Calculated properties

Calculations on chromium(II) phosphate (Cr3(PO4)2) (P-1) with r2SCAN+U yield a nearest neighbours (P–O) of 1.51 Å and a nearest neighbours (Cr–O) of 1.99 Å.
Calculations on Fr3H2I (P-3m1) with r2SCAN+rVV10 yield a nearest neighbours (Fr–H) of 3.27 Å and a nearest neighbours (Fr–I) of 3.83 Å.
With r2SCAN+U, we obtain for iron aluminate (FeAl2O4) (I4_1/amd) a nearest neighbours (Al–O) of 1.92 Å and a nearest neighbours (Fe–O) of 1.99 Å.
Calculations on MgRuGe (P4/nmm) with r²SCAN yield a nearest neighbours (Ru–Ge) of 2.48 Å and a nearest neighbours (Mg–Ge) of 2.76 Å.
Calculations on Rb2CuVI6 (C2) with r2SCAN+U+rVV10 yield a nearest neighbours (Cu–I) of 2.60 Å, a nearest neighbours (V–I) of 2.69 Å and a nearest neighbours (Rb–I) of 3.68 Å.
Calculations on Tl2AgNp3O12 (R-3m) with r²SCAN yield a nearest neighbours (Np–O) of 1.82 Å, a nearest neighbours (Ag–O) of 2.71 Å and a nearest neighbours (Tl–O) of 2.76 Å.
Calculations on Ca10Pt7Ge3 (P63/mcm) with r²SCAN yield a nearest neighbours (Pt–Ge) of 2.47 Å, a nearest neighbours (Ca–Pt) of 2.90 Å and a nearest neighbours (Ca–Ge) of 3.12 Å.
Calculations on V5Ru3 (Cmmm) with r²SCAN yield a nearest neighbours (V–V) of 2.56 Å and a nearest neighbours (V–Ru) of 2.57 Å.
With r²SCAN, we obtain for NiIn4 (Im-3m) a nearest neighbours (Ni–In) of 2.65 Å.
Calculations on CdIBr (P3m1) with r2SCAN+rVV10 yield a nearest neighbours (Cd–Br) of 2.83 Å and a nearest neighbours (Cd–I) of 2.96 Å.
Calculations on RuZn15 (P-6m2) with r²SCAN yield a nearest neighbours (Zn–Zn) of 2.63 Å and a nearest neighbours (Ru–Zn) of 2.64 Å.
With r2SCAN+rVV10, we obtain for C7H4O3S (P2_1/c) a nearest neighbours (H–O) of 0.98 Å, a nearest neighbours (C–H) of 1.08 Å, a nearest neighbours (C–O) of 1.22 Å, a nearest neighbours (C–C) of 1.38 Å and a nearest neighbours (C–S) of 1.75 Å.
With r2SCAN+rVV10, we obtain for C4H6FKN2O6S (P-1) a nearest neighbours (O–H) of 0.97 Å, a nearest neighbours (N–H) of 1.02 Å, a nearest neighbours (C–H) of 1.09 Å, a nearest neighbours (C–O) of 1.22 Å, a nearest neighbours (C–F) of 1.38 Å and a nearest neighbours (O–S) of 1.46 Å.
Calculations on Na2CeYSe4 (P2/m) with r2SCAN+rVV10 yield a nearest neighbours (Y–Se) of 2.88 Å, a nearest neighbours (Ce–Se) of 2.96 Å and a nearest neighbours (Na–Se) of 2.99 Å.
Calculations on Fe6Co (R-3) with r²SCAN yield a nearest neighbours (Fe–Co) of 2.45 Å.
With r2SCAN+U+rVV10, we obtain for CsTl2VCl6 (R-3) a nearest neighbours (V–Cl) of 2.39 Å, a nearest neighbours (Tl–Cl) of 3.13 Å and a nearest neighbours (Cs–Cl) of 3.34 Å.
Calculations on Rb2Ag2PaTe4 (C2/m) with r2SCAN+rVV10 yield a nearest neighbours (Ag–Te) of 2.83 Å, a nearest neighbours (Pa–Te) of 3.09 Å and a nearest neighbours (Rb–Te) of 3.61 Å.
With r²SCAN, we obtain for La2Sc3Si4 (P2_1/c) a nearest neighbours (Si–Si) of 2.52 Å, a nearest neighbours (Sc–Si) of 2.78 Å and a nearest neighbours (La–Si) of 3.06 Å.
With r²SCAN, we obtain for ZrRh7 (Fm-3m) a nearest neighbours (Rh–Rh) of 2.73 Å and a nearest neighbours (Zr–Rh) of 2.73 Å.
With r²SCAN, we obtain for SrRhCd2 (Cmcm) a nearest neighbours (Rh–Cd) of 2.78 Å and a nearest neighbours (Sr–Rh) of 3.04 Å.
Calculations on Ca2PuZrN4 (P2/m) with r²SCAN yield a nearest neighbours (Zr–N) of 2.27 Å, a nearest neighbours (Pu–N) of 2.34 Å and a nearest neighbours (Ca–N) of 2.50 Å.
Calculations on Na2LiCuF6 (P2_1/c) with r²SCAN yield a nearest neighbours (Cu–F) of 1.89 Å, a nearest neighbours (Li–F) of 2.00 Å and a nearest neighbours (Na–F) of 2.27 Å.
Calculations on TlCrRuO6 (P312) with r²SCAN yield a nearest neighbours (Cr–O) of 1.90 Å, a nearest neighbours (Ru–O) of 1.94 Å and a nearest neighbours (Tl–O) of 2.28 Å.
Calculations on Ir2AuSn4 (R-3m) with r²SCAN yield a nearest neighbours (Ir–Sn) of 2.67 Å and a nearest neighbours (Ir–Au) of 2.77 Å.